Simulation summary

AlFe3Ge (space group R-3m), (10-11) slab, 12.6-Å-thick slab by GGA-PBEsol -> vacuum work function 4.5 eV
Sr2Bi2O5 (space group P21/m), Ge substituting for Bi (site 2 of 2), 1 in 8 by optB88-vdW (remark: doubtful) -> calculated largest gap near EF 0.861 eV
wurtz-stannite CdAg2SiS4, Cu dopant on a Cd site (CuCd), substituted fraction x = 1/4 by LDA (remark: doubtful: it includes the strain energy of another functional's geometry) -> substitution energy E_sub 0.9 eV
Al2Sc (space group P63/mmc), (10-10) slab, 4.6-Å-thick slab by r²SCAN -> vacuum work function 3.6 eV
Ni5CoFe5Mn (space group P4mm) by GGA-PBEsol -> DOS near EF (about ±0.4 eV) 0.992 states/eV per atom, spin polarisation near the Fermi level -5.44 %, maximum local spin moment 2.514 Bohr magnetons
NiCoZr2 (space group P21/m), (010) slab, 8.0-Å-thick slab by GGA-PBEsol -> E_surf 2.1 J/m²
L21 AlNi2Hf, (110) slab, 8.5-Å-thick slab by TM -> vacuum work function 4.1 eV
Sn5Ge6Si5 (space group P3m1), neutral Ge vacancy defect (VGe) (site 1 of 6), 64-atom cell, chemical potentials of the pure elements by LDA (remark: doubtful: it includes the strain energy of another functional's geometry) -> defect formation energy 3.2 eV
wolframite-type TaGaO4, Gd dopant on a Ta site (GdTa), substituted fraction x = 1/4 by r²SCAN -> substitution energy E_sub 4.6 eV
AlBrI2 (space group Cm), neutral native Al interstitial (Al_i), 36-atom cell, chemical potentials of the pure elements by LDA (remark: doubtful: it includes the strain energy of another functional's geometry) -> defect formation energy 2.0 eV
Cs2Cu2Cd2Se3S (space group Cm) by PET-OMAD-S (machine-learned potential) -> average volume per atom 28 A^3/atom
CoTa4P (space group P4/mcc), As dopant on a P site (AsP), substituted fraction x = 1/4 by r²SCAN+rVV10 -> DOS near EF (about ±0.4 eV) 0.621 states/eV per atom